According to PBEsol+DMFT, Ta3Nb2Fe (Cmmm) has a max. long-lived d moment (PM state) of 0.421 μB and a largest instantaneous d-electron local moment of 1.866 μB. According to PBEsol+DMFT, a neutral missing antimony atom in cubic Ni$_{3}$Sb (Pm$\bar{3}$n) (supercell size: 32 atoms) has a max. long-lived d moment (PM state) of 0.263 μB and a largest instantaneous d-electron local moment of 1.008 μB.